First-principles data

When a (010)-oriented surface of β-UCdO4 (thickness t = 10.6 Å) is calculated with HSEsol, the calculated band gap Eg is 3.79 eV.
When a neutral gold interstitial in Au12AgZn3 (space group P4/mmm, no. 123) (32-atom supercell, referenced to the pure elements) is calculated with r2SCAN+rVV10, the formation energy is 2.57 eV.
We ran PBEsol+DMFT on Cu4MnTe2Se2 (space group C2, no. 5) and found that its largest persistent d-electron local moment in the paramagnet is 3.801 μB and its largest unscreened (instantaneous) d-shell local moment is 3.922 μB.
We ran PBEsol+DMFT on Au substituting for Co in CsCl-type CoSi (space group Pm-3m) (3.7% Au) and found that its largest persistent d-electron local moment in the paramagnet is 0.254 μB and its largest unscreened (instantaneous) d-shell local moment is 1.319 μB.
We ran HISS on nitrogen at the carbon position (site 2 of 2) in Hf4Ti2Al3C3 (space group C2/c, no. 15) (1 out of 6) and found that its electronic DOS in a window of about ±0.4 eV centered on the Fermi energy is 0.253 states/eV per atom.
We ran LDA+U on KLi2NiO2 (space group I4/mmm, no. 139) and found that its net spin moment is 0.17 μ_B/atom.
We ran AM05 on a neutral cadmium monovacancy (site 3 of 3) in CsLiCd3O4 (space group Cm, no. 8) (27-atom supercell, referenced to the pure elements) (remark: doubtful: it includes the strain energy of another functional's geometry) and found that its formation energy is 3.84 eV.
We ran r2SCAN+rVV10 on a neutral palladium monovacancy in FeCo2PdNi4 (space group P-4m2, no. 115) (32-atom supercell, referenced to the pure elements) (remark: doubtful: it includes the strain energy of another functional's geometry) and found that its formation energy is 2.26 eV.
We ran HSE12s on antimony at the sulfur position (site 7 of 7) in Ta2W2S7Se (space group Cm, no. 8) (1 out of 21) and found that its electronic DOS in a window of about ±0.4 eV centered on the Fermi energy is 0.241 states/eV per atom.
When a neutral gold monovacancy (2-fold site) in ScAuOSe (space group P21, no. 4) (32-atom supercell, referenced to the pure elements) is calculated with MACE-MPA-0 (machine-learned potential) (remark: doubtful), the formation energy is 0.23 eV.
When a (010)-oriented surface of Y3Pt2PdIn2Sn (space group Amm2, no. 38) (thickness t = 13.3 Å) is calculated with PET-OMat-S (machine-learned potential), the surface energy σ is 1.26 J/m².
When the (110) surface of ZnCN2 (space group I-42d) (12.4 Å film) is calculated with EV93, the IP is 5.64 eV.
We ran DFT-HSE06 on a neutral aluminum monovacancy in Y2ScAlN4 (space group I-4, no. 82) (40-atom supercell, referenced to the pure elements) (remark: doubtful: it includes the strain energy of another functional's geometry) and found that its formation energy is 9.37 eV.
When Hf5Ge3 (space group P63/mcm, no. 193) is calculated with N12, the electronic DOS in a window of about ±0.4 eV centered on the Fermi energy is 0.515 states/eV per atom.
We ran DFT-r2SCAN on Ta2VSi2 (space group P4/mbm, no. 127) and found that its electronic DOS in a window of about ±0.2 eV centered on the Fermi energy is 0.640 states/eV per atom.
When a neutral oxygen monovacancy (2-fold site) in Mg2V2O7 (space group C2/m, no. 12) (33 atoms per supercell) is calculated with DFT-PBEsol, the total spin moment ms of the cell is 2 μB and the highest spin magnetic moment among all atomic sites is 0.486 μB.
When Ga substituting for Cu in CuO (space group P42/mmc) (1 in 16) is calculated with DFT-r2SCAN, the electronic DOS in a window of about ±0.4 eV centered on the Fermi energy is 0.565 states/eV per atom.
When Sc2Pd2Ga (space group Immm, no. 71) is calculated with PET-MAD-S 1.6 (machine-learned potential), the enthalpy of formation is -0.87 eV atom⁻¹.
When a nanosheet of Hf4ZrS4Se6 (space group Cm, no. 8) (layer count 2) is calculated with HISS, the E_vac − E_CBM is 4.98 eV.
When RhAgAuZn3 (space group I4/mmm, no. 139) is calculated with DFT-PBEsol, the mean atomic volume is 14.5 Å³/atom.
When a (110)-oriented surface of Mg2Y3Au2AgIn (space group Amm2, no. 38) (thickness t = 5.8 Å) is calculated with DFT-r2SCAN, the electronic DOS in a window of about ±0.2 eV centered on the Fermi energy is 0.800 states/eV per atom.
When a nanosheet of GaCl (space group C2/m, no. 12) (layer count 3) is calculated with DFT (LDA), the hole eff. mass (directional harmonic avg.) is 0.097 m_0.
When a (001)-oriented surface of LaRh4Ge2 (space group P42/mnm, no. 136) (thickness t = 9.7 Å) is calculated with DFT-PBEsol, the electronic DOS in a window of about ±0.2 eV centered on the Fermi energy is 0.963 states/eV per atom.
We ran SevenNet-l3i5 (machine-learned potential) on a neutral magnesium monovacancy in Li2MgZnN2 (space group R3m, no. 160) (24-atom supercell, referenced to the pure elements) and found that its formation energy is 3.87 eV.
We ran DFT-PBEsol on molybdenum at the gallium position in Cr2GaC MAX phase (space group P63/mmc, no. 194) (1 out of 8) and found that its electronic DOS in a window of about ±0.4 eV centered on the Fermi energy is 0.879 states/eV per atom, its degree of spin polarisation around EF is 0.52 %, its total spin moment ms of the cell is 0.177 μB and its highest spin magnetic moment among all atomic sites is 0.465 μB.
When a neutral potassium-on-rubidium antisite defect in Rb2KCu3As2 (space group R-3m, no. 166) (32 atoms per supercell) is calculated with DFT-PBEsol, the calculated max. energy gap near EF is 1.278 eV and the calculated E_gap (HOMO-LUMO) is 1.278 eV.
When HgAl2Se2 (space group C2/m, no. 12) is calculated with DFT-r2SCAN, the compression modulus is 20 GPa.
When a neutral Se-on-Ga antisite (site 1 of 4) in Ga4TeSe3 (space group P21/m) (32-atom cell) is calculated with r2SCAN+rVV10, the total spin moment ms of the cell is 1 μB and the highest spin magnetic moment among all atomic sites is 0.371 μB.
When Ca2CuO3 (space group Immm) is calculated with MS1, the electronic DOS in a window of about ±0.4 eV centered on the Fermi energy is 0.125 states/eV per atom.
We ran DFT-r2SCAN on Al2CO (space group I-42d) and found that its calculated direct band gap is 2.740 eV.
When a neutral selenium monovacancy in Rb5RhSeO2 (space group P4/mmm, no. 123) (36-atom supercell, referenced to the pure elements) is calculated with DFT-r2SCAN, the formation energy is 4.44 eV.
When CaPd2P2 (space group P2/m, no. 10) is calculated with MS1, the electronic DOS in a window of about ±0.4 eV centered on the Fermi energy is 0.343 states/eV per atom.